Calculated properties

rhombohedral V4Mn (R-3m)
functional: r²SCAN
DOS within ~0.2 eV of E_F: 1.016 states/eV per atom

cubic NbMnRhAl (F-43m)
functional: OFR2
DOS within ~0.2 eV of E_F: 0.039 states/eV per atom